Computed values

crystal	symmetry	system	theory	remark	calculated band gap [eV]	experiment
Co2Cu3NiAl6	Pm	-	DFT (LDA)	-	0.00	-
tetragonal NiCo2Fe5	I4/mmm	-	PBEsol+DMFT	-	0.00	-
monoclinic In2CuAuSe2Te2	C2	lattice fixed to that of AgCuIn2Se2Te2	hybrid DFT (HSE06)	-	0.26	-
tetragonal CdPb2S3	I4/mmm	(110) plane strained biaxially by +1%	MVS	-	0.72	-
trigonal Pt2CoTi3Si3	P3m1	-	hybrid DFT (HSE06)	-	0.00	-
trigonal GaMnInF6	P312	-	hybrid DFT (HSE06)	-	4.06	-
monoclinic C14H18Ag2Cl4P2	C2/m	-	SCAN+rVV10	-	0.28	-
Mn6S4SeTe	Cm	+0.5% uniaxial strain along [001]	PBEsol+DMFT	not the ground state	2.10	-
CaIrO3-type gallium(III) oxide	Cmcm	-	HSE06@PBE	-	3.03	Ga2O3 (β, C2/m): band gap 4.85 eV
orthorhombic HfSc3N4	Cmmm	-	hybrid DFT (HSE06)	-	0.00	-
trigonal In2AuNi2	P3m1	pressure: 4 GPa	r2SCAN+SOC	-	0.00	-
tetragonal HgPb4Te5	I4/mmm	-	hybrid DFT (HSE06)	-	0.00	-
rhombohedral Ga2SeS	R3m	R3m ordering, 33% unlike pairs	GLLB-SC	-	2.20	-
triclinic NaSbV4O12	P-1	(001) plane strained biaxially by +3%	DFT-PBEsol	-	1.59	-
orthorhombic Al2Cr3C2	Cmmm	-	DFT-PBEsol	not the ground state	0.00	-
rhombohedral ZnPbSSe	R3m	-	optPBE-vdW	-	0.31	-
cubic V6GeGa	Pm-3	pressure: 6 GPa	DFT-PBEsol	-	0.00	-
SiGe7	P-4m2	+3% uniaxial strain along [001], other dimensions held	hybrid DFT (HSE06)	-	0.58	-
tetragonal GaInIr2Fe2Hf2	P-4m2	-	DFT (LDA)	-	0.00	-
orthorhombic Sn3Ag3Y3SrBa2	Imm2	-	DFT-PBEsol	-	0.00	-
hexagonal MoCdN2	P63mc	lattice fixed to that of ZnMoN2	DFT-PBEsol	-	0.00	-
CsCl-type cesium bromide	Pm-3m	(110) plane strained biaxially by -0.8%	evGW0@r2SCAN	-	7.31	unstrained CsBr (Pm-3m): band gap 7.3 eV
orthorhombic Au2SrGeS4	I222	-	revPBE0	-	2.24	-
orthorhombic Sn2Mn3	Pnma	+5.4% shear deformation between [100] and [010]	hybrid DFT (HSE06)	-	0.00	-
trigonal Sc2CI2	P-3m1	-	M06-SX	-	0.89	-
trigonal Ge3SSe3Te2	P3m1	(0001) plane strained biaxially by -1.2%	rev-vdW-DF2	-	0.00	-
tetragonal AlPd8	I4/mmm	-	BLYP	-	0.00	-
Sn2O	P42/mnm	-	hybrid DFT (HSE06)	-	0.00	-
tetragonal InCuCo	I4mm	pressure: 8 GPa	HISS	-	0.00	-
hexagonal Mg6FeGe2	P-62m	-	SCAN	-	0.00	-
trigonal HgB2C8N8	P-3m1	pressure: 1.5 GPa	B3PW91	-	6.57	-
monoclinic SnHfTe4	C2/m	-	DFT (r2SCAN)	-	0.00	-